Calculated properties

## Ti₃VO₈ (space group #65), -1.2% biaxial strain in the (100) plane
MACE-MPA-0 (machine-learned potential) results
total energy per atom referenced to zero strain: 5.160 meV/atom
average in-plane stress (tensile positive): -6.631 GPa

## Na3CuO3 (space group P42/mnm)
PBEsol results
a-axis lattice constant: 9.164 Å
lattice parameter c: 4.436 Å
theoretical density: 3.219 g/cc
mean nearest-neighbour distance: 2.013 Å

## LuInO₃ (space group #140)
PW91 results
remark: doubtful: it includes the strain energy of another functional's geometry
formation energy: -2.19 eV/atom

## Ge₂ZrTiO₆ (space group #160)
PBEsol results
V/N: 13.1 A^3/atom

## PtPdSi (space group P-62m), -1.5% biaxial strain in the (0001) plane
SevenNet-l3i5 (machine-learned potential) results
V/N: 14.7 A^3/atom

## PdNiGeSi (space group #31), -1% biaxial strain in the (100) plane
r2SCAN results
V/N: 14.1 A^3/atom

## WMoO6, sheet, -3% biaxial strain in its plane
PBEsol results
remark: doubtful
work function Φ: 7.90 eV

## InGaN₂ (space group #156)
PET-OMat-S (machine-learned potential) results
formation energy: -0.17 eV/atom

## cubic RbCdCl3 (space group Pm-3m)
PBE results
lowest optical phonon frequency at Γ (imaginary shown as negative): 37.10 cm⁻¹

## HfSi₂N₄ (space group #160), on the lattice of GeSi2N4
PBEsol results
mean nearest-neighbour distance: 1.811 Å
mean radius of the first coordination shell around the hafnium site: 1.995 Å

## TiSnS₂Se₂ (space group #156)
PBE+D3(BJ) results
formation energy: -0.81 eV/atom

## Al₂SeS, sheet
PBEsol+D3(BJ)-ATM+SOC results
calculated min. direct gap: 2.610 eV

## In₂BiBr (space group #187)
LDA results
remark: doubtful: it includes the strain energy of another functional's geometry
formation energy: -0.24 eV/atom

## molybdenum ditelluride (MoTe₂), sheet, +1.6% biaxial strain in its plane
WC results
N(E) within ~0.2 eV of EF: 0.209 states/eV per atom
total energy per atom referenced to zero strain: 6.688 meV/atom
average in-plane stress σ2D (+ tensile, − compressive): 1.780 N/m

## Fe₃Co₈Pd (space group #10)
EAM (force field) results
lowest optical phonon frequency at Γ (imaginary shown as negative): 67.73 cm⁻¹

## HfPt7Si8 (space group Pm)
r2SCAN results
V/N: 15.5 A^3/atom